DFT results

With GGA-PBEsol, we obtain for K₆B₂SbAsP₂ (space group P1) a hole effective mass mh* harmonically averaged over directions of 1.117 m₀, a Voigt–Reuss–Hill shear modulus of 7.24 GPa, an aggregate Young's modulus Y (VRH) of 19.12 GPa, a highest Γ-point phonon frequency of the simulation cell of 1040 cm-1, an energy of mixing ΔE_mix (reference states: K₆B₂AsP₃ and K₆B₂Sb₃As, both in space group P1) of 0.064 meV/atom and a polycrystalline Poisson's ratio ν (Hill average) of 0.320. Calculations on NbTl₂FrSe₂S₂ (space group Fmm2) with GGA-PBEsol yield a hole effective mass mh* harmonically averaged over directions of 0.485 m₀, a Voigt–Reuss–Hill shear modulus of 7.39 GPa, an aggregate Young's modulus Y (VRH) of 19.87 GPa, a highest Γ-point phonon frequency of the simulation cell of 435.4 cm-1, an energy of mixing ΔE_mix (reference states: FrTl₂NbS₄ and FrTl₂NbSe₄, both in space group I-42m) of -15.35 meV/atom and a polycrystalline Poisson's ratio ν (Hill average) of 0.345.